Calculations on Ge₂La₂Mn₂N (space group #12) with r²SCAN yield a La 5d orbital occupancy per atom of 2.0, an occupied La 5d band centre relative to E_F of -2.67 eV, a La 4f orbital occupancy per atom of 0.2, an occupied La 4f band centre relative to E_F of -1.88 eV, a Mn 3d orbital occupancy per atom of 5.5 and an occupied Mn 3d band centre relative to E_F of -3.01 eV.
With r²SCAN+U, we obtain for LiEu4B3N6 (space group Im-3m) a site-averaged Eu spin moment (incl. induced contributions) of 6.99 μB.